Computed values

| Crystal | System | Functional | Remark | log10 of the defect diffusivity along [11-1] in cm²/s at 300 °C |
|---|---|---|---|---|
| tungsten adatom on the silicon-terminated (112) face of WSi$_{2}$ in the C11b structure | lowest-energy surface reconstruction found within the (1×1) cell | r2SCAN + transition-state theory with r2SCAN vibrations | this method missed its lab check on pure metals' adatoms; its lowest form is W on Si's site plus Si adatom; a lower path may exist; may depend on the cell's size; uses lower magnetic states in which it wasn't relaxed; this form of the face wouldn't be stable in equilibrium | -14.7 |